Calculated properties

We ran PBEsol ΔSCF on r2SCAN+rVV10 geometries on an N atom (bonded to 2 C and Hf, and to Hf of the surface) of intact adsorbed Hf(NMe2)4 on hydroxylated monoclinic HfO2(-111), with 2.3 terminal OH, 2.3 bridging OH and 2.3 H2O per nm² (coverage 0.76 per nm²) (remark: not checked against measurements; at best metastable, as a reacted form is lower; a bond of the surface opens) and found that its ΔEB(N 1s) vs. N bonded to 2 C and 1 Hf in Hf(NMe2)4(g) is -0.06 eV. When N in an interstitial position (N_i) in trigonal tungsten hemicarbide (W2C) [P-31m] (alternative low-energy N site with 6 W + 1 C neighbours, host C atoms pushed off their lattice sites, 2.02 Å from the closest ideal W site) is calculated with r2SCAN, the ħω_min of the three N normal modes (frozen host) is 62 meV, the N vibrational energy ħω (middle of three modes, frozen host lattice) is 65 meV and the highest vibrational mode energy ħω of N (host atoms fixed) is 65 meV. We ran transition-state theory with Eckart tunneling on r2SCAN-D4//ωB97X-D3(BJ) on the gas-phase abstraction Ru(EtCp)(dmpd) + F → Ru(CH3C(CH2)CHC(CH2)CH2)(EtCp) + HF (dmpd: 2,4-dimethylpentadienyl) (remark: not checked against measurements; in ωB97M-V at 300 °C it's limited by collisions, so only an upper bound; overstated, as the saddle lies below the reactants) and found that its log10(k∞/cm³ molecule⁻¹ s⁻¹) at 100 °C is -9.3, its log10(k∞/cm³ molecule⁻¹ s⁻¹) at 200 °C is -9.2, its log10(k∞/cm³ molecule⁻¹ s⁻¹) at 300 °C is -9.2 and its log10(k∞/cm³ molecule⁻¹ s⁻¹) at 400 °C is -9.2. When an ordered monolayer of the phosphonic acid C18H39O3P (R-PO(OH)2 → RPO3* + H2, R = octadecyl) on pristine (111) facet of Au is calculated with optB88-vdW on rev-vdW-DF2 geometries (remark: not checked against measurements; without the herringbone reconstruction; a small difference, which magnifies errors), the grafting energy per additional molecule between grafting densities of 3.43 and 3.92 nm⁻² (negative = favourable) is -1.1 eV and the grafting energy per additional molecule between grafting densities of 3.92 and 4.58 nm⁻² (negative = favourable) is -1.2 eV. When Co at the Ti position (Co_Ti) in rutile (titanium(IV) oxide) (charge -1, spin 2, about D2h symmetry, nucleus: Ti with 6 O at 1.90 to 1.99 Å, 2.93 Å from the atom with the most spin, mean of 2 alike) is calculated with r2SCAN on HSE06 geometries (remark: the ground state is unsure), the Voronoi atomic spin population ρ is -0.002 electrons. We ran r2SCAN molecular dynamics on the Sb knock-on in diantimony tritelluride (Sb2Te3) (tetradymite, CN = 6 (Te), 140-atom cell, T = 0 K, r2SCAN+rVV10 cell parameters, knock-on direction ≈3° off [000-1] and 49° off the line to a bonded neighbour, straight path missing the Sb atom 4.0 Å ahead by 2.3 Å, E_PKA = 5.76 eV, single trajectory) and found that its instantaneous KE of the primary recoil (t = 76.64 fs) is 0.97 eV, its instantaneous KE of the primary recoil (t = 114.14 fs) is 0.23 eV, its instantaneous KE of the primary recoil (t = 174.14 fs) is 0.07 eV, its instantaneous KE of the primary recoil (t = 256.64 fs) is 0.03 eV, its instantaneous KE of the primary recoil (t = 384.14 fs) is 0.01 eV and its instantaneous KE of the primary recoil (t = 579.14 fs) is 0.07 eV. We ran r2SCAN on tetragonal titanium trialuminide (TiAl3) [I4/mmm] (D0₂₂, ideal tension in [001], relaxed transverse and shear stresses) and found that its tensile modulus at low strain is 222 GPa. We ran B3LYP-D4/C-PCM on the second transition state in the aqueous cleavage of the Si-H bond of Si(OSiH3)3-H (a cluster model of silicon's native oxide) by water (helped by ethylenediamine) (3 further explicit waters, etchant at 1 mol/L, associative path; at this point: Si-H breaks and 2 H transfers) and found that its imag. freq. (abs. value) is 1088 cm-1. We ran r2SCAN on r2SCAN+rVV10 geometries on one He atom in glassy GeO2 (most stable location in one simulation box, center-to-nearest-atom distance in undisturbed glass: 3.26 Å, shortest contact: He···O 3.26 Å) (remark: not checked against measurements; a learned potential made the glass) and found that its incorporation energy relative to the isolated gas species (negative if bound) is -0.01 eV. When β-Si3N4(0001) terminated by 6.0 OH and 6.0 NH per nm², after substitution of 0.7 OH per nm² by Br (1.50 nm² surface cell) is calculated with r2SCAN+rVV10 (remark: the starting surface has a lower form), the number of broken back bonds per cell is 0. When an extra Ni atom in amorphous SiO2 with one OH group per six Si (charge state q = 0, lowest-energy site per supercell, averaged over supercells) is calculated with HSE06 on r2SCAN geometries (remark: not checked against measurements; the glass is a bond-switching model; the glass settled further in some cells), the dissolution energy with respect to a free Ni atom is -1.74 eV. We ran PBEsol on monoclinic HfO2 (P21/c) with compensating vacancies on 3.12% of the O sites and 12.5 cat.% Y successively filling adjacent cation planes perpendicular to the b axis of the polar phase (supercell of Hf28Y4O62, σij = 0 for all components) (remark: not checked against measurements) and found that its computed bandgap energy (counting any defect levels) is 3.61 eV. We ran r2SCAN with HSE06 band edges on W at the Sr position (W_Sr) in Aurivillius-phase strontium bismuth tantalum oxide [Cmc21] (remark: spin-orbit coupling matters here, and is left out; less sure for a partly filled d or f shell; the host's gap is unsure) and found that its trap level Et − Ev (+1/0) is 3.74 eV and its trap depth Ec − Et (+1/0) is 0.03 eV. We ran HSE06 on r2SCAN geometries on an In atom (bonded to 5 O and 1 H; to 6 O without the defect; 1.93 Å from the defect) at an O vacancy holding two H (charge 0; as two H on metals; the missing O was bonded to 3 In and 1 Zn; nearest metals In at 2.2 Å, Zn at 2.2 Å, In at 2.3 Å, In at 2.5 Å and Ga at 3.2 Å) in amorphous 4:1:1 indium-gallium-zinc oxide (remark: such values missed their lab check, which had only other elements; a learned potential made the glass) and found that its ¹¹⁵In nuclear quadrupole coupling constant (C_Q) is 72 MHz. When the reaction N2H4* → NH2NH* + H* on Mo(110) precovered with 7.1 CO per nm² (1.12 nm² cell) is calculated with optB88-vdW//rev-vdW-DF2 (remark: not checked against measurements), the ΔE of reaction with adsorbates at infinite separation is -0.76 eV. When a regular O atom near the interface of Al2O3 on As-terminated In0.5Ga0.5As(001) (1.5 Å into the amorphous Al2O3 from interface 1, the upper As-terminated (001) face of In0.5Ga0.5As against Al2O3, total charge +1, reaction: H in a bond of the channel → H on the interface's O) is calculated with r2SCAN + transition-state theory with a kT/h prefactor (remark: one path at one site in one model; an end point may not be fully relaxed; more than one step, with one saddle converged; not checked against measurements), the log10 of the backward rate constant in s⁻¹, including ZPE correction, at 125 °C is 4.0 and the log10 of the backward rate constant in s⁻¹, including ZPE correction, at 400 °C is 7.9. We ran ωB97X-D3(BJ) on gaseous Ti(CH3C(O)O)I3 and found that its molecular dipole moment is 3.86 D. We ran r2SCAN on rhodium in place of an tungsten atom in amorphous WN (arithmetic mean over sites) (remark: not checked against measurements; a learned potential made the glass; some hops end in hardly any well; some hops differ from the host atom's; only 2 sites gave a value; sites were chosen for an easy hop of the host's atom) and found that its vacancy-mechanism activation energy referenced to W self-diffusion, ΔEm − Eb with Eb positive for attraction is -0.43 eV. We ran rev-vdW-DF2 on an ordered monolayer of the amine C6H7N (R-NH2 → RNH2*, R = phenyl) on bare Cu(110) (3.72 molecules per nm², 1 per cell) (remark: not checked against measurements; a thicker slab binds a little more weakly) and found that its average reaction energy per adsorbate (uncoated surface and gas as reference, negative = favourable) is -1.04 eV and its SAM formation energy per area vs the unfunctionalized surface and gas-phase precursor (favorable when negative) is -3.9 eV/nm². We ran HSE06 on r2SCAN geometries on a Ga atom (bonded to 5 O; to 4 O without the defect; 2.76 Å from the defect) at an O vacancy (charge +2; the missing O was bonded to 3 Ga; nearest metals Ga at 1.9 Å, Ga at 2.2 Å, Ga at 2.8 Å, Ga at 3.0 Å and Ga at 3.3 Å) in a-InGaO (In:Ga = 1:5) (remark: such values missed their lab check; a learned potential made the glass; includes a lasting rearrangement of the glass) and found that its C_Q(⁷¹Ga) is 28.3 MHz. We ran harmonic transition-state theory on RPBE//rev-vdW-DF2 on H2O* → OH* + H* on Ru(0001) with 3.1 nm⁻² of preadsorbed N,N'-dimethylacetamidinate (1.59 nm² cell, Me-amd: N,N'-dimethylacetamidinate) (remark: any barrier to entering the layer is left out) and found that its log10 of the unblocked reaction probability per gas-surface encounter at 300 °C (no blocking by the layer) is -7.6. When interstitial H (charge +1; 1.9 Å into the amorphous Si3N4 from the interface at the N face (000-1) of GaN; nearest its centre are H at 0.0 Å, N at 1.0 Å and H at 1.7 Å) in a stack of Si3N4 on the polar faces of GaN is calculated with PBEsol on HSE06 geometries (remark: atoms' shifts narrowly missed their lab check; one small model of the interface), the initial-state contribution to the defect-induced N 1s binding-energy shift of an atom 1.0 Å from the defect's center is -0.16 eV, the initial-state contribution to the defect-induced Si 2p binding-energy shift of an atom 2.3 Å from the defect's center is -0.30 eV, the initial-state contribution to the defect-induced N 1s binding-energy shift of an atom 2.4 Å from the defect's center is 0.92 eV, the initial-state contribution to the defect-induced N 1s binding-energy shift of an atom 2.6 Å from the defect's center is 0.42 eV, the initial-state contribution to the defect-induced Si 2p binding-energy shift of an atom 2.9 Å from the defect's center is 0.45 eV and the initial-state contribution to the defect-induced Si 2p binding-energy shift of an atom 3.0 Å from the defect's center is 0.49 eV. When an O atom (bonded to 1 In and 2 Ga; 3.34 Å from the defect) at an O vacancy holding two H (charge +2; as one H on metal and a hydroxyl; the missing O was bonded to 1 In and 2 Ga; nearest metals Ga at 1.9 Å, In at 2.2 Å, Ga at 2.5 Å, Ga at 2.8 Å and Ga at 3.6 Å) in a-InGaO (In:Ga = 1:2) is calculated with r2SCAN (remark: not checked against measurements; a learned potential made the glass; without the cell's charged background, about 0.2 eV higher per unit of positive charge; with the core hole its sign may differ), the initial-state ΔBE(O 1s) vs. the O mean in the defect-free film is 0.04 eV and the initial-state O 1s core-level binding energy shift relative to the same atom in the defect-free structure is 0.27 eV. We ran HSE06 on Hf at the Al position (Hf_Al) in theta-aluminum(III) oxide (Al site, CN = 6 (O), d_avg = 1.93 Å, M = 1 μB (q = 0), 0 μB (q = -1)) (remark: such values missed their lab check) and found that its photoluminescence linewidth at 0 K for recombination of a valence-band hole with the defect in charge state -1 is 0.74 eV.